Computed values

TiPt2Al (P4/mmm), on the lattice of TiCu2Al by DFT-PBEsol (remark: doubtful: differences from other cells or methods may come from unequal k-meshes, smearings or other settings) → elastic constant C11 242.5 GPa, elastic constant C12 346.5 GPa, elastic constant C13 295.1 GPa, elastic constant C33 433.7 GPa, elastic constant C44 170.9 GPa
cubic AgNi2S4 (Fd-3m) by PBEsol+DMFT → largest lasting moment of a d shell in the paramagnet 0.196 μB, largest instantaneous moment of a d shell 1.137 μB, mass enhancement of the quasiparticles 1.241
triclinic Hg2TeS (P1), +1.2% [100] uniaxial strain by DFT-HSE06 → computed band gap 1.28 eV
BaBe2ZnB2O6F2 (P-3) by DFT-r2SCAN → formation energy -2.98 eV per atom